Compound  Space group  Method  Result
Y2CrNiSi2C  Cm  r2SCAN  Y 4d PDOS at EF (states/eV/Y atom) 0.52; Cr 3d PDOS at EF (states/eV/Cr atom) 0.87; Ni 3d PDOS at EF (states/eV/Ni atom) 0.44; Si 3p PDOS at EF (states/eV/Si atom) 0.21; C 2p PDOS at EF (states/eV/C atom) 0.13
Bi2CuIrO8  Cmmm  r²SCAN+U  Bi 6s PDOS at EF (states/eV/Bi atom) 0.11; Bi 6p PDOS at EF (states/eV/Bi atom) 0.017; Cu 3d PDOS at EF (states/eV/Cu atom) 0.15; Ir 5d PDOS at EF (states/eV/Ir atom) 0.52; O 2p PDOS at EF (states/eV/O atom) 0.13
La5ZnSe4  I4/mmm  r²SCAN+rVV10  La 5d PDOS at EF (states/eV/La atom) 0.91; La 4f PDOS at EF (states/eV/La atom) 0.14; Zn 3d PDOS at EF (states/eV/Zn atom) 0.011; Se 4p PDOS at EF (states/eV/Se atom) 0.051
HgCd2In2Br6  P2/m  r²SCAN+rVV10  Hg 5d PDOS at EF (states/eV/Hg atom) 0.001; Cd 4d PDOS at EF (states/eV/Cd atom) 0.00; In 5s PDOS at EF (states/eV/In atom) 0.040; In 5p PDOS at EF (states/eV/In atom) 0.088; Br 4p PDOS at EF (states/eV/Br atom) 0.007
NiPdCuAl  F-43m  r2SCAN  Ni 3d PDOS at EF (states/eV/Ni atom) 0.80; Pd 4d PDOS at EF (states/eV/Pd atom) 0.31; Cu 3d PDOS at EF (states/eV/Cu atom) 0.11; Al 3p PDOS at EF (states/eV/Al atom) 0.46
V2CrRh  P4/mmm  r2SCAN  V 3d PDOS at EF (states/eV/V atom) 0.88; Cr 3d PDOS at EF (states/eV/Cr atom) 0.24; Rh 4d PDOS at EF (states/eV/Rh atom) 0.43
Rb2Au2UTe4  C2/m  r²SCAN+rVV10  Au 5d PDOS at EF (states/eV/Au atom) 0.025; U 6d PDOS at EF (states/eV/U atom) 0.083; U 5f PDOS at EF (states/eV/U atom) 1.77; Te 5s PDOS at EF (states/eV/Te atom) 0.003; Te 5p PDOS at EF (states/eV/Te atom) 0.11
Mg14ZrBi  P-6m2  r2SCAN  Zr 4d PDOS at EF (states/eV/Zr atom) 1.52; Bi 6s PDOS at EF (states/eV/Bi atom) 0.017; Bi 6p PDOS at EF (states/eV/Bi atom) 0.40
Ti6RhBi2  P-62m  r2SCAN  Ti 3d PDOS at EF (states/eV/Ti atom) 0.59; Rh 4d PDOS at EF (states/eV/Rh atom) 0.18; Bi 6s PDOS at EF (states/eV/Bi atom) 0.003; Bi 6p PDOS at EF (states/eV/Bi atom) 0.038
Ti2Cr4Si5  Ibam  r2SCAN  Ti 3d PDOS at EF (states/eV/Ti atom) 0.77; Cr 3d PDOS at EF (states/eV/Cr atom) 0.98; Si 3p PDOS at EF (states/eV/Si atom) 0.073
V12Ga3Sn  Pmmm  r2SCAN  V 3d PDOS at EF (states/eV/V atom) 1.10; Ga 4s PDOS at EF (states/eV/Ga atom) 0.018; Ga 4p PDOS at EF (states/eV/Ga atom) 0.24; Sn 5s PDOS at EF (states/eV/Sn atom) 0.015; Sn 5p PDOS at EF (states/eV/Sn atom) 0.19
La3AuZn2  P4/mmm  r2SCAN  La 5d PDOS at EF (states/eV/La atom) 1.17; La 4f PDOS at EF (states/eV/La atom) 0.12; Au 5d PDOS at EF (states/eV/Au atom) 0.068; Zn 3d PDOS at EF (states/eV/Zn atom) 0.018
LaSn3S6  P21/m  r²SCAN+rVV10  La 5d PDOS at EF (states/eV/La atom) 0.19; La 4f PDOS at EF (states/eV/La atom) 0.089; Sn 5s PDOS at EF (states/eV/Sn atom) 0.41; Sn 5p PDOS at EF (states/eV/Sn atom) 0.095; S 3p PDOS at EF (states/eV/S atom) 0.32
TbPdSb  P63/mmc  r2SCAN  Tb 5d PDOS at EF (states/eV/Tb atom) 0.61; Pd 4d PDOS at EF (states/eV/Pd atom) 0.11; Sb 5s PDOS at EF (states/eV/Sb atom) 0.011; Sb 5p PDOS at EF (states/eV/Sb atom) 0.057
Co2Ni2Pt7  P-1  r2SCAN  Co 3d PDOS at EF (states/eV/Co atom) 1.03; Ni 3d PDOS at EF (states/eV/Ni atom) 0.88; Pt 5d PDOS at EF (states/eV/Pt atom) 0.57
Ca3AuSn3  C2/m  r2SCAN  Ca 3d PDOS at EF (states/eV/Ca atom) 0.19; Au 5d PDOS at EF (states/eV/Au atom) 0.077; Sn 5s PDOS at EF (states/eV/Sn atom) 0.015; Sn 5p PDOS at EF (states/eV/Sn atom) 0.29